Simulation summary

DFT (r2SCAN) run on B7AsO12 (space group P-1) finished: average volume per atom = 12.3 Å³/atom
DFT (r2SCAN) run on LuP2O2N3 (space group Pnma) finished: average volume per atom = 11.8 Å³/atom
DFT (r2SCAN) run on Co2Fe3B3 (space group I-42m) finished: average volume per atom = 8.8 Å³/atom
r2SCAN+U run on La7Ni8InO16(O2)8 (space group P1) finished: average volume per atom = 12.7 Å³/atom
DFT (r2SCAN) run on AuEr2 (space group Pnma) finished: average volume per atom = 25.1 Å³/atom
DFT (r2SCAN) run on ThBe4N4 (space group P4/nbm) finished: average volume per atom = 9.3 Å³/atom
DFT (r2SCAN) run on In15Au17Zr16 (space group I-43m) finished: average volume per atom = 22.5 Å³/atom
DFT (r2SCAN) run on Sc3B4Cl (space group P-6m2) finished: average volume per atom = 11.9 Å³/atom